Calculated properties

LDA run on hcp elemental tin (remark: doubtful: it includes the strain energy of another functional's geometry) finished: energy relative to the diamond structure = 24.39 meV/atom